Simulation summary

Compound & Space group & Theory & Share of the lattice thermal conductivity that is tunnelling between modes at 300 K by the Boltzmann equation in HSE06 [%] & Ratio of the best direction's lattice thermal conductivity to the worst's at 300 K by the Boltzmann equation in HSE06 & Lattice thermal conductivity in its worst direction at 300 K by the Boltzmann equation in HSE06 [W/(m K)] & Mean width of the phonons, as a share of their frequency, at 300 K by the Boltzmann equation in HSE06 [%] & Mean lattice thermal conductivity in HSE06 at 300 K [W/(m K)] \\
\hline
stillwellite-type LaSiBO5 & P31 & Boltzmann equation in the hybrid HSE06 & 8.88 & 1.69 & 3.41 & 1.55 & 4.19 \\